Benchmark for vacancy-ordered double perovskite Cs2ZrI6

Lattice constant a. Calculations give 11.82 Å with r²SCAN, 11.53 Å with PBEsol and 11.93 Å with HSE06. Experiment gives 11.613 Å (K2PtCl6 type).